Computed values

According to optB88-vdW, the (11-20) surface plane of NiCu intermetallic in P-6m2, #187 (t_film = 7.4 Å) has a density of states within about 0.2 eV of the Fermi energy of 0.915 states/eV per atom. According to LDA, the (110) surface of Fe3NiB2 in Fmm2 (5.3 Å film) has a density of states within about 0.2 eV of the Fermi energy of 0.860 states/eV per atom, a spin polarisation near the Fermi level of -28.12 % and a maximum spin magnetic moment on a single atom of 2.332 Bohr magnetons.